Computed values

| Formula | System | Theory | Remark | Result |
|---|---|---|---|---|
| reaction Ir(Me-amd)(CO)2* → Ir(CO)2* + Me-amd* on Ir(111) precovered with 15.5 Zn per nm² | 1.61 nm² cell, Me-amd: N,N'-dimethylacetamidinate | rev-vdW-DF2 | this method missed its lab check on clean surfaces' barriers; DFT didn't follow the whole path | transition-state energy relative to the adsorbed reactant 0.40 eV; saddle-point energy with respect to the gaseous reactant -0.90 eV; E$_{TS}$(covered) − E$_{TS}$(clean), both relative to the gas phase 2.18 eV |
| reaction HI* → H* + I* on Rh(111) precovered with 1.9 acac per nm² | 1.57 nm² cell, acac: acetylacetonate | RPBE//rev-vdW-DF2 | the saddle is mainly another motion than the bond's breaking; the reactant is unbound in this method, so this means little | transition-state energy relative to the adsorbed reactant 0.07 eV |